underdense amorphous InGaZnO₄ of density 4.75 g/cm³, Zn atom (bonded to 4 O at 1.92 to 2.05 Å), no defects, quench #2 by LAK on r²SCAN geometries (remark: such values missed their lab check; a learned potential made the glass) -> nuclear quadrupole coupling constant C_Q of ⁶⁷Zn 19.2 MHz
amorphous In-Ga-Zn oxide (In:Ga:Zn = 4:2:3), Zn atom (bonded to 5 O at 1.95 to 2.19 Å), defect-free, quenched sample 1 by LAK on r²SCAN geometries (remark: such values missed their lab check; a learned potential made the glass) -> nuclear quadrupole coupling constant C_Q of ⁶⁷Zn -13.0 MHz
amorphous 1:1:2 indium-gallium-zinc oxide, Zn atom (bonded to 5 O; 2.61 Å from the defect) at interstitial H (charge -1; as a hydroxyl; nearest metals In at 2.5 Å, In at 2.6 Å, Zn at 2.6 Å, Zn at 2.8 Å and In at 2.9 Å) by r2SCAN meta-GGA (remark: such values missed their lab check; a learned potential made the glass; metals trap two of the electrons, and in HSE06 such forms are almost never as stable as charge +1) -> nuclear quadrupole coupling constant C_Q of ⁶⁷Zn 14.6 MHz, asymmetry parameter η of the electric field gradient tensor 0.69
amorphous In-Zn-O with In:Zn = 1:3, Zn atom (bonded to 3 O and 1 H; to 4 O without the defect; 1.73 Å from the defect) at an O vacancy holding one H (charge -1; as H on metal; the missing O was bonded to 3 In and 1 Zn; nearest metals In at 1.7 Å, Zn at 2.0 Å, Zn at 2.2 Å, Zn at 2.7 Å and Zn at 3.0 Å) by HSE06 on r²SCAN geometries (remark: such values missed their lab check; a learned potential made the glass; it may ionize in a larger cell; metals trap two of the electrons, and in HSE06 such forms are almost never as stable as charge +1) -> nuclear quadrupole coupling constant C_Q of ⁶⁷Zn 15.5 MHz
amorphous 2:1:3 indium-gallium-zinc oxide, Zn atom (bonded to 4 O; 2.11 Å from the defect) at an O vacancy (charge +2; the missing O was bonded to 1 In, 1 Ga and 2 Zn; nearest metals Zn at 2.1 Å, Zn at 2.2 Å, In at 2.4 Å, Ga at 2.5 Å and In at 3.0 Å) by LAK on r²SCAN geometries (remark: such values missed their lab check; a learned potential made the glass) -> nuclear quadrupole coupling constant C_Q of ⁶⁷Zn 21.9 MHz
amorphous 1:1:4 indium-gallium-zinc oxide, Zn atom (bonded to 4 O; 3.77 Å from the defect) at an O vacancy holding one H (charge +1; as H on metal; the missing O was bonded to 4 Zn; nearest metals Zn at 2.0 Å, Zn at 2.0 Å, Zn at 2.0 Å, Zn at 3.0 Å and Zn at 3.4 Å) by r2SCAN meta-GGA (remark: such values missed their lab check; a learned potential made the glass) -> nuclear quadrupole coupling constant C_Q of ⁶⁷Zn 20.2 MHz, asymmetry parameter η of the electric field gradient tensor 0.73
amorphous 1:3:6 indium-gallium-zinc oxide, Zn atom (bonded to 5 O at 1.97 to 2.15 Å), no defects, quench #2 by r2SCAN meta-GGA (remark: such values missed their lab check; a learned potential made the glass) -> nuclear quadrupole coupling constant C_Q of ⁶⁷Zn 15.0 MHz, asymmetry parameter η of the electric field gradient tensor 0.26